DFT results

Ir growth on Ir(111) by thermal ALD, half-cycle A: IrCl(CO)$_{3}$, half-cycle B: CH$_{3}$CH(CH$_{3}$)OH, doses: 10 Pa for 2 s then 100 Pa for 10 s, with 5 s purges by a mean-field microkinetic model on r2SCAN+rVV10//rev-vdW-DF2 (worse than guessing on published processes) (remark: this model missed its lab check; the model has no sink for the precursor's carbon, so any that stays limits growth; no growth of Ir, with solid C favoured; that may be false, as this functional puts deposition too far uphill; not yet steady) → net growth per cycle (GPC) of Ir at 100 °C 0.017 atoms/nm²
thermal ALD of IrSi on Si-terminated IrSi(011) (axes b < a < c) from Ir(C2H4)2Cp, then Si2Cl6, then H2, doses: 10 Pa for 2 s then 100 Pa for 10 s then 100 Pa for 10 s, with 5 s purges by a mean-field microkinetic model on r2SCAN+rVV10//rev-vdW-DF2 (worse than guessing on published processes) (remark: this model missed its lab check; growth from the precursor alone may be false; the model has no sink for the precursor's carbon, so any that stays limits growth; no growth of IrSi, with solid C favoured; that may be false, as this functional puts deposition too far uphill) → net growth per cycle (GPC) of Ir at 100 °C 0.00 atoms/nm², net growth per cycle (GPC) of Si at 100 °C 0.00 atoms/nm²